## Mg3Ti2O7 (space group Cmc21)
r2SCAN results
mean atomic volume: 10 Å³ per atom

## trigonal CNNbW (space group No. 156)
PBE results
mean atomic volume: 11 Å³ per atom